Cs3TeF (space group Pm-3m)
functional: HSE
computed band gap: 3.16 eV

tetragonal Zn<sub>2</sub>Ir<sub>5</sub>SiB<sub>2</sub> (space group P4/mbm, #127), H interstitial
functional: r²SCAN
binding energy of one added H atom: -0.84 eV
volume that one added H atom takes up: 3.2 Å³
change of the cell's net moment with one H atom added: 0.00 μB

tetragonal VNb<sub>4</sub>Te<sub>4</sub> (space group I4/m, #87)
functional: r²SCAN
magnetic moment: 0.00 μB/atom

tetragonal Pt<sub>8</sub>Fe (space group I4/mmm, #139)
functional: r²SCAN
shear modulus: 87 GPa
Young's modulus: 236 GPa

orthorhombic NiAgF<sub>3</sub> (space group Cmcm, #63)
functional: r2SCAN, with the LDA for the positron
positron lifetime in the perfect crystal: 140 ps

tetragonal Mo<sub>4</sub>Ta (space group I4/m, #87)
functional: r²SCAN
bulk modulus: 261 GPa

trigonal barium bromide (space group P-3m1, #164)
functional: r2SCAN+rVV10
bulk modulus: 13 GPa
observed: BaBr2 (Pnma): bulk modulus 38.6 GPa

monoclinic In<sub>2</sub>YB<sub>3</sub>O<sub>9</sub> (space group C2/c, #15)
functional: HSE
formation energy: -2.44 eV/atom

BaSrSmAgO5 (space group Pmc21)
functional: derived from HSE06, and from the study of doping limits (r2SCAN, against HSE06's band edges)
span between the two doping limits: 0.32 eV

rhombohedral Ga<sub>3</sub>PtTe (space group R-3m, #166), (0001) surface plane
functional: r2SCAN+D4
work function: 4.59 eV

hexagonal CuPt<sub>4</sub>Ba (space group P-6m2, #187)
functional: r²SCAN
density: 14.46 g/cm³
energy above competing phases: 6 meV/atom
cohesive energy: 5.33 eV/atom
states at Fermi level: 0.58 per eV per atom

trigonal Ti<sub>9</sub>CsSb<sub>6</sub>Te<sub>6</sub> (space group P-31m, #162)
functional: r2SCAN+rVV10
remark: the magnetic order is undecided
magnetic moment: 0.09 μB/atom

hexagonal calcium telluride (space group P6<sub>3</sub>/mmc, #194)
functional: r2SCAN+rVV10
shear modulus: 7 GPa
Young's modulus: 21 GPa

orthorhombic Al<sub>3</sub>Ti<sub>2</sub>Sc (space group Cmmm, #65)
functional: GGA-PBEsol
shear modulus: 56 GPa
Young's modulus: 142 GPa

monoclinic CdTlB<sub>5</sub>O<sub>10</sub> (space group P2<sub>1</sub>/c, #14)
functional: r²SCAN
formation energy: -2.18 eV/atom

orthorhombic Mo<sub>3</sub>N<sub>5</sub> (space group Cmcm, #63), (001) surface plane
functional: RPBE
adsorption energy of H by RPBE: -0.37 eV
adsorption energy of OH by RPBE: -0.07 eV
adsorption energy of H less that of OH by RPBE: -0.31 eV

triclinic Al<sub>17</sub>Sc<sub>2</sub>Ca<sub>47</sub> (space group P1, #1)
functional: r²SCAN
volume: 32.2 Å³/atom

tetragonal H<sub>2</sub>SiCO (space group P4/m, #83), (100) surface plane
functional: r2SCAN+rVV10
ionization potential: 5.30 eV

monoclinic silver(II) disulfate (space group C2/c, #15)
functional: r²SCAN
volume: 15.1 Å³/atom

tetragonal ZrRhCuS<sub>4</sub> (space group P4<sub>1</sub>22, #91)
functional: HSE
computed least direct gap: 1.55 eV
computed band gap with spin-orbit coupling: 1.53 eV

Zr4W3Re5 (space group R-3m), (10-11) surface
functional: GGA-PBEsol
surface energy: 3.09 J/m2

MnFe3Pt5 (space group Cm)
functional: r²SCAN
formation energy: -0.33 eV/atom

tetragonal TiMnN<sub>2</sub> (space group P4/mmm, #123)
functional: r²SCAN
volume: 9.4 Å³/atom

tetragonal Sc<sub>8</sub>CsGe<sub>4</sub>N<sub>3</sub> (space group P4/mmm, #123)
functional: r²SCAN
formation energy: -1.12 eV/atom

hexagonal thallium(I) orthovanadate (space group P6<sub>3</sub>, #173)
functional: the study of doping limits (r2SCAN+rVV10, against HSE06's band edges)
p-type doping limit above the valence-band top: 0.43 eV
n-type doping limit below the conduction-band bottom: 0.32 eV

orthorhombic AlIn<sub>2</sub>Mg<sub>3</sub>P<sub>3</sub>Se<sub>2</sub>S (space group Pmn2<sub>1</sub>, #31)
functional: r²SCAN
volume: 24.5 Å³/atom

monoclinic TaSnO<sub>3</sub> (space group C2, #5)
functional: r²SCAN
bulk modulus: 72 GPa

tetragonal BiLi<sub>7</sub>S<sub>2</sub> (space group P4<sub>1</sub>2<sub>1</sub>2, #92), (100) surface plane, alt. termination
functional: r2SCAN+rVV10
surface energy: 0.61 J/m2

MgIn2Se4 (space group Imma)
functional: a fit to the RPA's screening (on r2SCAN's bands)
inverse range of the screening: 1.20 Å⁻¹

monoclinic ordered CsGa<sub>0.5</sub>Al<sub>0.5</sub>Te<sub>2</sub> (space group C2, #5)
functional: r2SCAN+rVV10
shear modulus: 6 GPa
Young's modulus: 17 GPa

orthorhombic SnZrSeS<sub>2</sub> (space group Pnma, #62)
functional: HSE
computed band gap: 1.41 eV

As2SeS2 (space group P21/c), (110) surface
functional: r2SCAN+rVV10
surface energy: 0.26 J/m2